At the r2SCAN+rVV10 level, the (011) surface of BiRhO3 (space group Pnma) shows an ionization potential (IP) of 4.4 eV.
According to r2SCAN+U, MoMn2CaBa4O12 (space group No. 160) has a bulk modulus K of 101 GPa.
At the HSE06 with spin-orbit coupling where it matters, averaged at 300 K, over all directions level, thortveitite-type In2Ge2O7 (space group No. 12) shows an average effective mass of holes with the HSE06 hybrid functional of 2.59 m_0.
According to G0W0@r2SCAN, TaTi2Sb2 (space group No. 127) (start: r²SCAN) has a G0W0 electron lifetime at 2 eV of 3.22 fs, a mean free path for inelastic scattering of 2 eV electrons at the G0W0 level of 0.7 nm, a G0W0 quasiparticle lifetime of holes 2 eV below the Fermi level of 4.8 fs, an inelastic mean free path (IMFP) of 2 eV holes from G₀W₀ of 1.4 nm and a mean free path for inelastic scattering of 5 eV electrons at the G0W0 level of 0.4 nm.